First-principles data

* Ca4Ni4Si3 (space group Cmcm): DFT-r2SCAN Ca 3d contribution to N(EF) in states per eV per Ca atom 0.23, Ni 3d contribution to N(EF) in states per eV per Ni atom 0.43, Si 3p contribution to N(EF) in states per eV per Si atom 0.36
* rhombohedral Hg₃(BO₃)₂ (space group R-3c, rhombohedral): r2SCAN+rVV10 shear modulus G 19.7 GPa, Young's modulus (Y) 52.4 GPa, Poisson ratio (ν) 0.33, mass per unit volume 8.19 g/cm^3, hydrostatic bulk modulus 36.5 GPa, universal anisotropy 4.4
* monoclinic CH₄LiO₃P (space group P2₁/c, monoclinic): r2SCAN+rVV10 hole DOS effective mass 8.7 m_0, effective density of states in the valence band at 300 K 6.5e+20 per cm³, ΔE(VB1–VB2) 0.00 eV
* tetragonal HfRh₄Zn₂In (space group P4/mmm, tetragonal): DFT-r2SCAN In 5s orbital occupancy per atom 1.1, centroid of the occupied In 5s PDOS (EF = 0) -6.70 eV, In 5p orbital occupancy per atom 2.4, centroid of the occupied In 5p PDOS (EF = 0) -3.73 eV
* orthorhombic CaY₅Au₆ (space group Cmmm, orthorhombic): DFT-r2SCAN Y 4d orbital occupancy per atom 2.2, centroid of the occupied Y 4d PDOS (EF = 0) -2.60 eV, Au 5d orbital occupancy per atom 9.6, centroid of the occupied Au 5d PDOS (EF = 0) -5.00 eV
* Heusler Ni₂CuSn: DFT-r2SCAN spectral position of the reflectivity minimum 440 nm, reflectivity at the dip wavelength 33 %
* monoclinic Mg₂Pd₂In₃ (space group C2/m, monoclinic): DFT-r2SCAN shear modulus G 30.7 GPa, Young's modulus (Y) 81.3 GPa, Poisson ratio (ν) 0.32, mass per unit volume 7.08 g/cm^3, hydrostatic bulk modulus 76.2 GPa, universal anisotropy 0.70
* La2Co2P2N (space group C2/m): DFT-r2SCAN formation energy from the elements -1.1 eV per atom
* monoclinic La₂Pm₃PuN₆ (space group C2/m, monoclinic): DFT-r2SCAN Pu–N nearest-neighbor distance 2.47 Å, Pm–N nearest-neighbor distance 2.52 Å, La–N nearest-neighbor distance 2.61 Å
* cubic TaMnFeAl (space group F-43m, cubic): DFT-r2SCAN density of states at the Fermi level with spin-orbit coupling 0.42 per eV per atom, binding energy per atom relative to free atoms (SOC included) 4.93 eV per atom
* Hf3Fe4P4 (space group Immm): DFT-r2SCAN elastic tensor component C11 266 GPa, elastic tensor component C12 144 GPa, elastic tensor component C13 121 GPa, elastic tensor component C22 222 GPa, elastic tensor component C23 82.8 GPa, elastic tensor component C33 349 GPa
* Ag2ZnF6 (space group P21/c): DFT-r2SCAN Ag 4d orbital occupancy per atom 9.3, centre of gravity of the occupied Ag 4d states with respect to the top of the valence band -2.21 eV, Zn 3d orbital occupancy per atom 9.9, centre of gravity of the occupied Zn 3d states with respect to the top of the valence band -3.51 eV, F 2p orbital occupancy per atom 5.7, centre of gravity of the occupied F 2p states with respect to the top of the valence band -3.19 eV
* Cs2VTe2S (space group C2/m): r2SCAN+rVV10 shifted to the HSE06 gap refractive index along the b axis at 589 nm 2.11, real part of the refractive index at 589 nm with the electric field 4° off the a axis 2.72, refractive index n for 589 nm light polarised almost normal to the a–b plane 2.82
* tetragonal Sc₅TiCu₄ (space group P4/mmm, tetragonal): DFT-r2SCAN elastic tensor component C11 135 GPa, elastic tensor component C12 62.0 GPa, elastic tensor component C13 64.7 GPa, elastic tensor component C33 127 GPa, elastic tensor component C44 47.8 GPa, elastic tensor component C66 44.2 GPa
* monoclinic DySnF₇ (space group P2₁, monoclinic): r2SCAN shifted to the HSE06 gap static refractive index n(0) 1.45, electronic contribution to the dielectric constant 2.11, optical constant n at 589 nm 1.46, long-wavelength birefringence 0.014, birefringence Δn at 589 nm 0.015, Abbe's number 91
* La5Ir2Sb (space group I4/mcm): DFT-r2SCAN La 5d contribution to N(EF) in states per eV per La atom 0.84, La 4f contribution to N(EF) in states per eV per La atom 0.087, Ir 5d contribution to N(EF) in states per eV per Ir atom 0.22, Sb 5s contribution to N(EF) in states per eV per Sb atom 0.029, Sb 5p contribution to N(EF) in states per eV per Sb atom 0.17
* monoclinic Rb₂CdP₂Se₆ (space group P2₁/c, monoclinic): r2SCAN+rVV10 formation energy from the elements -0.7 eV per atom
* monoclinic Ba₂Ir₂Ga (space group C2/c, monoclinic): DFT-r2SCAN plasma frequency 2.54 eV, Fermi velocity vF (rms) 3.60 ×10⁵ m/s, λ × ρ0 30.4 ×10⁻¹⁶ Ω m², smallest principal plasma frequency 2.04 eV, ħω_p (max) 3.10 eV, product of resistivity and electron mean free path along the most favourable axis 22.1 ×10⁻¹⁶ Ω m²
* tetragonal Ca₂TaIr₄Ga₃ (space group P-4m2, tetragonal): DFT-r2SCAN N(EF) 0.41 per eV per atom
* monoclinic Ta₉Nb₂ (space group C2/m, monoclinic): DFT-r2SCAN reflectivity at 450 nm 44 %, reflectivity at 550 nm 37 %, reflectivity at 633 nm 52 %, reflectivity at 650 nm 58 %
* monoclinic Y₆Ge₂BiTe₃ (space group C2/m, monoclinic): r2SCAN+rVV10 Y 4d orbital occupancy per atom 2.0, Ge 4s orbital occupancy per atom 1.4, centroid of the occupied Ge 4s PDOS (EF = 0) -8.27 eV, Ge 4p orbital occupancy per atom 3.3, centroid of the occupied Ge 4p PDOS (EF = 0) -1.84 eV, Bi 6s orbital occupancy per atom 1.6
* TbPtAl (space group Pnma): DFT-r2SCAN elastic tensor component C44 66.7 GPa, elastic tensor component C55 21.1 GPa, elastic tensor component C66 37.1 GPa
* orthorhombic LaAuSi₂ (space group Cmcm, orthorhombic): DFT-r2SCAN shear modulus G 53.3 GPa, Young's modulus (Y) 136 GPa, Poisson ratio (ν) 0.28, mass per unit volume 7.97 g/cm^3, hydrostatic bulk modulus 100 GPa, universal anisotropy 0.22
* K2Mn2O3 (space group P21/c): r2SCAN+U Mn–O nearest-neighbor distance 2.00 Å, K–O nearest-neighbor distance 2.65 Å
* triclinic C₁₀H₉AuBrNS (space group P-1, triclinic): r2SCAN+rVV10 ΔE(VB1–VB2) 0.12 eV
* cubic ZnMn₂Te₄ (space group Fd-3m, cubic): r2SCAN+rVV10 avg. Bader vol. (Zn) 17.2 Å³, avg. Bader vol. (Mn) 12.9 Å³, avg. Bader vol. (Te) 36.3 Å³
* monoclinic AsS₂ (space group C2, monoclinic): r2SCAN+rVV10 shear modulus G 9.9 GPa, Young's modulus (Y) 25.5 GPa, Poisson ratio (ν) 0.29, mass per unit volume 3.28 g/cm^3, hydrostatic bulk modulus 15.0 GPa, universal anisotropy 5.7
* EuY3V4O16 (space group C222), 151Eu Mössbauer spectrum: DFT-r2SCAN isomeric shift of Eu referred to EuF₃ 1.8 mm/s
* C11H19Cl4N3O2Sn (space group P-1): r2SCAN+rVV10 calculated Eg^dir (with SOC) 3.14 eV
* monoclinic Na₃Li₂SbO₅ (space group C2/m, monoclinic): DFT-r2SCAN formation energy from the elements -1.8 eV per atom
* cubic Rb₄Mg₃VF₁₂ (space group Im-3m, cubic): r2SCAN+U VBM offset between the two spin channels 4.53 eV, spin splitting between the conduction band edges 0.16 eV
* orthorhombic Mg₂CoRuP₂ (space group Ibam, orthorhombic): DFT-r2SCAN plasma frequency 2.55 eV, Fermi velocity vF (rms) 2.78 ×10⁵ m/s, λ × ρ0 22.9 ×10⁻¹⁶ Ω m², smallest principal plasma frequency 2.26 eV, ħω_p (max) 2.77 eV, product of resistivity and electron mean free path along the most favourable axis 20.1 ×10⁻¹⁶ Ω m²